| Crystal | Space group | System | expt. | Theory | Remark | Result |
|---|---|---|---|---|---|---|
| ruthenium interstitial in amorphous GeO2 | - | for q = +2, averaged over cells with only the lowest-energy site of each counted | - | r2SCAN | a learned potential made the glass | Bader charge of Ru 1.28 e; net spin moment 2 μB |
| gaseous Ru(PF3)5⁺ | - | doublet, cation of: pentakis(trifluorophosphine)ruthenium | - | ωB97X-D3(BJ) | - | zero-point energy 1.546 eV |
| vacant Si site near the boundary between SiO2 and a Si(111) substrate | - | Si side of interface 2, 7.8 Å in, site bound to 4 Si | - | HSE06 | one site in one model | net spin moment (charge state -1) 1 μB; shortest distance across the vacancy, Si-Si (charge state -1) 2.71 Å; largest Hirshfeld spin of one atom, on Si (charge state -1) 0.23 μB |
| the reaction Co(tmeda)(CH3)Cl* + H* → Co(tmeda)Cl* + CH4* on Co(0001) | - | tmeda: tetramethylethylenediamine | - | rev-vdW-DF2 | this method puts whole depositions too far uphill; a pose with a barely broken bond is lower | reaction energy (each species adsorbed separately) -0.46 eV |
| O interstitial near the amorphous La2O3/amorphous SiO2 interface | - | depth of 1.8 Å in amorphous La2O3 from interface 1, 4 La neighbor(s) in charge state +2, 4 La neighbor(s) in charge state -2 | - | HISS | one site in one model; a metastable level in HSE06; the defect moves or rebonds away from this site; not converged with the cell's size; the same calculation in HSE06 missed its lab check | transition level above valence band of amorphous La2O3 (+1/0) 1.20 eV |
| Br adsorbed on clean Si(111)-2×2 (adatom and rest-atom structure), 3.9 atoms/nm² | - | removal of one surface atom as SiBr4(g), simulation cell with a 1.53 nm² cross-section parallel to the surface | - | RPBE//r2SCAN+rVV10 | not checked against measurements; an upper bound | removal energy (at the easiest site found, with any ligands taken from the surface) 4.47 eV |
| clean NiSi(010) (Pnma setting, b the shortest axis) | - | O atom (bonded to C and Si, and to Si of the surface) of intact adsorbed Si(OEt)4, surface concentration Γ = 0.44 nm⁻² | - | PBEsol ΔSCF on r2SCAN+rVV10 geometries | not checked against measurements; the thin slab distorts; the surface is metastable, as it has a lower form | core-level O 1s binding-energy shift (relative to O bonded to C and Si in gaseous Si(OEt)4, after adding the adsorbate-free surface's work function) 1.07 eV |
| Er-doped antipolar orthorhombic Pbca HfO2 with 6.25% Er on the cation sites and 1.56% charge-compensating O vacancies on the O sites | - | film constrained in plane to the (001) net of the polar phase, biaxially strained by -2%, own lowest-energy orientation, alloy modeled by one Hf30Er2O63 SQS | - | HSE06 on r2SCAN+rVV10 geometries | not checked against measurements; 4f levels left out | calculated band gap (counting any defect levels) 5.4 eV |
| amorphous In-Ga oxide (In:Ga = 1:1) | - | Ga atom (bonded to 5 O at 1.85 to 2.06 Å), defect-free, quenched sample 8 | - | r2SCAN | such values missed their lab check; a learned potential made the glass | quadrupole coupling C_Q of ⁷¹Ga 10.1 MHz; field-gradient asymmetry η 0.80 |
| HCOO on CO-precovered Ir(111) (3.9 CO/nm²) | - | 1.03 nm² of surface per periodic cell | - | rev-vdW-DF2 | - | net Bader charge on the adsorbate -0.48 e; work function change on adsorption -0.35 eV; highest harmonic wavenumber of the adsorbate 2972 cm-1 |
| m-HfO2 | - | defect pair of Ta incorporated on the Hf sublattice and interstitial H (Ta_Hf–H_i), charge +1, spin 1/2, about C1 symmetry, nucleus: Ta with 7 O at 2.06 to 2.19 Å and 1 H at 2.35 Å, part of the defect and with the most spin | - | PBEsol on HSE06 geometries | transition-metal guests' couplings missed their lab check; this charge is never the stable one; the orbital term is left out, and may be large; the isotropic part lacks core polarization | axial ¹⁸¹Ta hyperfine coupling b (A∥ = a + 2b) -60.4 MHz |
| beta-Ga2O3 | - | defect pair of Ca incorporated on the Ga sublattice and a native Ga interstitial (Ca_Ga–Ga_i), charge +2, on the Ga site with 4 O at 1.84 to 1.87 Å and the Ga site with 6 O at 1.94 to 2.07 Å, atom: O with 4 Ga at 1.88 to 2.22 Å and 1 Ca at 2.59 Å, 1.8 Å from the defect | - | HSE06 ΔSCF on r2SCAN geometries | such values missed their lab check | core-level O 1s binding-energy shift (relative to the same site in the perfect crystal) 1.32 eV; core-level O 1s binding-energy shift (relative to the mean over O's sites in the perfect crystal) 1.42 eV |
| 4H-SiC | P63mc | As on Si's site next to P on Si's site, 4H polytype, charge 0, on the Si site with 4 C at 1.88 to 1.89 Å and the Si site with 4 C at 1.89 to 1.90 Å, atom: P with 4 C at 1.67 to 1.94 Å, part of the defect | - | r2SCAN | - | Bader charge of P (ground state) 2.31 e |
| gaseous Mo(tBu)Cl5 | - | name: (tert-butyl)pentachloromolybdenum | - | G0W0@ωB97X-D3(BJ)//ωB97X-D3(BJ) | not checked against measurements | binding energy of occupied level 1 (counted from the highest, with levels of like energy grouped) 9.5 eV; binding energy of occupied level 2 (counted from the highest, with levels of like energy grouped) 10.2 eV; binding energy of occupied level 3 (counted from the highest, with levels of like energy grouped) 10.4 eV; binding energy of occupied level 4 (counted from the highest, with levels of like energy grouped) 10.8 eV; binding energy of occupied level 5 (counted from the highest, with levels of like energy grouped) 11.1 eV; binding energy of occupied level 6 (counted from the highest, with levels of like energy grouped) 11.8 eV |
| GaAs(100)-(2×2) surface whose top layer is As dimers, each with one H | - | etch step *Ga + *AsH + HCl(g) + H2O(g) → *Ga-Cl + *AsH-H + H2O(g) (HCl splitting its H-Cl bond over Ga and AsH, with H2O as the proton's relay), simulation cell with a 1.28 nm² cross-section parallel to the surface | - | r2SCAN+rVV10 | - | zero-point correction to the activation barrier (from the adsorbed state) 0.01 eV; zero-point correction to the transition-state energy (relative to the separated reactants) 0.14 eV; zero-point correction to the co-adsorption energy of both molecules before reaction 0.13 eV; zero-point correction to the reaction energy (from the separated reactants to the separated products) 0.04 eV |
| single Mo atom adsorbed on Pt(111) at a biaxial strain of −1.5% | - | - | - | RPBE | the same calculation in r2SCAN+rVV10 missed its lab check on metal adatoms | adsorption energy from the free atom (negative if bound) -4.002 eV |
| α-quartz SiO2 | - | defect pair of F incorporated on the O sublattice and an O-site vacancy (F_O–V_O), total magnetic moment 0 μB for q = +3 and 1 μB for q = +2, metastable configuration at q = +2 | - | r2SCAN | one charge is never the lowest (negative U); the pair isn't bound at some charges; an unsure charge correction; from an extrapolated curve; such values missed their lab check | relaxation energy (charge +2, from the geometry of charge +3) 3.64 eV |
| F adatom added to Al/Ir-terminated IrAl(110) precovered with F at 11.7 nm⁻² | - | 1.02 nm² of surface per periodic cell | - | rev-vdW-DF2 | the surface itself rearranges; the layer rearranges into a lower form than its reference; an adsorbed state may be short-lived; the layer has a lower arrangement that the search missed; may include a further rebuilding of the surface | shortest bond from adsorbate F to surface Al 1.83 Å |
| rutile GeO2 | P42/mnm, #136 | Tc incorporated on the Ge sublattice (Tc_Ge), charge +1, spin 1, about C2h symmetry, nucleus: O with 2 Ge at 1.88 to 1.92 Å and 1 Tc at 1.94 Å, 1.94 Å from the atom with the most spin, mean of 2 alike | - | HSE06 | the ground state is unsure | isotropic ¹⁷O hyperfine coupling a -2.10 MHz; axial ¹⁷O hyperfine coupling b (A∥ = a + 2b) -5.61 MHz; quadrupole coupling eQVzz/h of ¹⁷O 6.23 MHz; field-gradient asymmetry η 0.32; net spin on the atom (in its Voronoi cell) 0.098 electrons; net s spin on the atom (in its PAW sphere) 0.001 electrons |
| alpha-Al2O3 | R-3c, #167 | defect pair of Ge incorporated on the Al sublattice and Mg incorporated on the Al sublattice (Ge_Al–Mg_Al), charge +1, spin 1/2, about C1 symmetry, nucleus: O with 4 Al at 1.84 to 2.06 Å, 2.73 Å from the atom with the most spin | - | HSE06 | HSE06, which gave the structure, may spread the hole too far | net p spin on the atom (in its PAW sphere) 0.039 electrons |
| h-BN | P63/mmc | Si on B's site, net spin 0 μB at charge +1 and 1 μB at charge 0 | BN (h-BN, P63/mmc): defect level below the conduction band = 1.2 eV (film, for Si, donor, approximate, measured above 700 K, temperature-dependent resistivity) | r2SCAN | this method missed its lab check | transition level above valence band (+1/0) 2.86 eV; transition level below conduction band (+1/0) 1.92 eV |
| gaseous Sb(NEtMe)2(OH) | - | name: bis(ethylmethylamido)(hydroxo)antimony | - | G0W0@ωB97X-D3(BJ)//ωB97X-D3(BJ) | not checked against measurements | binding energy of occupied level 8 (counted from the highest, with levels of like energy grouped) 13.1 eV; binding energy of occupied level 9 (counted from the highest, with levels of like energy grouped) 13.3 eV; binding energy of occupied level 10 (counted from the highest, with levels of like energy grouped) 13.9 eV; binding energy of occupied level 11 (counted from the highest, with levels of like energy grouped) 14.6 eV; binding energy of occupied level 12 (counted from the highest, with levels of like energy grouped) 14.9 eV; binding energy of occupied level 13 (counted from the highest, with levels of like energy grouped) 15.7 eV |
| ZrN | Fm-3m, #225 | interstitial Ge (Ge_i) | - | PBEsol on r2SCAN geometries | not checked against measurements; it pushes an atom of N off its site | solution energy (against bulk Ge) 8.19 eV |
| Te-doped AlSb (F-43m, 5.4×10²⁰ cm⁻³, 3.12% of Sb sites substituted) | - | neutral dopants in a periodic supercell, lattice constants fixed at the undoped r2SCAN+rVV10 values, without SOC | - | LAK on r2SCAN geometries | the same calculation in HSE06 missed its lab check; the sampled k-points may miss some valleys | optical effective mass (undoped host with as many electrons in jellium) 0.416 m_e; unscreened plasma energy (undoped host with as many electrons in jellium) 1.33 eV |
| reaction Al(CH3CH(CH2)CH3)3* → Al(CH3CH(CH2)CH3)2* + CH3CH(CH2)CH3* on Al/Ni-terminated NiAl(110) precovered with 3.0 (EtCp) per nm² | - | 1.64 nm² of surface per periodic cell | - | optB88-vdW//rev-vdW-DF2 | the same calculation in rev-vdW-DF2 missed its lab check on clean surfaces' barriers; only an estimate, as no saddle converged | activation barrier from the adsorbed reactant 2.74 eV; energy of the transition state relative to the gas-phase reactant 1.56 eV |
| the gas-phase oxidative addition IrCl3 + HI → IrHCl3I | - | - | - | PBE0-D3(BJ)//ωB97X-D3(BJ) | the same calculation in ωB97M-V missed its lab check on transition metals' reaction enthalpies; strong spin-orbit coupling is left out | reaction enthalpy at 298 K -76.3 kJ/mol |
| oxidation of the Ge–Si bond in the SiGe cluster model Ge(SiH3)2(OH)-SiH3 by H2O2 in aqueous solution | - | 3 additional explicit water molecules, 1 M etchant, stepwise oxidation | - | r2SCAN-D4/SMD//B3LYP-D4 | this method missed its lab check; no saddle was found, so a constrained structure stands in for it | Gibbs energy of the third transition state relative to the separated reactants (Ge-Si breaks, 25 °C) 60.8 kJ/mol |
| atomic H adsorbed on Mo(321) precovered with 5.4 I per nm² | - | 1.11 nm² cell | - | rev-vdW-DF2 | this method missed its lab check on clean surfaces | formation energy (against H2(g)) -0.55 eV; change in adsorption energy from the clean surface (positive if weaker) 0.22 eV |
| gaseous Ga(NH2)(NHtBu) | - | name: amido(tert-butylamido)gallium | - | ωB97M-V//ωB97X-D3(BJ) | not checked against measurements | adiabatic electron affinity 1.58 eV |
| protolytic elimination of HCl from In(NH2)2Cl + NH3 to form In(NH2)3 in the gas phase | - | - | - | collision-limit rate theory on r2SCAN-D4//ωB97X-D3(BJ) | the same calculation in ωB97M-V missed its lab check on rates; no saddle was found, and the real rate may be far lower | log10 of an upper bound on the rate constant in cm³ molecule⁻¹ s⁻¹ (100 °C, high-pressure limit) -26.1; log10 of an upper bound on the rate constant in cm³ molecule⁻¹ s⁻¹ (200 °C, high-pressure limit) -22.6; log10 of an upper bound on the rate constant in cm³ molecule⁻¹ s⁻¹ (300 °C, high-pressure limit) -20.2; log10 of an upper bound on the rate constant in cm³ molecule⁻¹ s⁻¹ (400 °C, high-pressure limit) -18.5 |
| reaction Si(OH)3-OH + H2O (Si–O cleavage, aq) | - | without additional explicit water molecules, etchant 1 mol L⁻¹, associative route | - | ωB97M-V/C-PCM//B3LYP-D4 | this method missed its lab check | Gibbs energy barrier at 25 °C (largest rise from the reactants or any minimum reached first) 138.2 kJ/mol; log10 of the Eyring rate per bond in s⁻¹ (25 °C, in pure water) -11.4 |
| wurtzite BeO | P63mc, #186 | defect pair of B incorporated on the Be sublattice and interstitial H (B_Be–H_i), defect charge 0, Cs point symmetry | - | RPBE at r2SCAN's lattice | - | bond length H-B (at the defect) 1.154 Å |